Calculations on HfZrO4 (space group Cmmm) with LDA (remark: doubtful: it includes the strain energy of another functional's geometry) yield a total energy with respect to the Pban structure of 51.59 meV per atom.